Q: What does DFT (r2SCAN) give for Pd4PtSn [Cmmm]?
A: The N_4d(EF) of Pd in states/(eV·Pd atom) is 0.52, the N_5d(EF) of Pt in states/(eV·Pt atom) is 0.66, the N_5s(EF) of Sn in states/(eV·Sn atom) is 0.14 and the N_5p(EF) of Sn in states/(eV·Sn atom) is 0.17.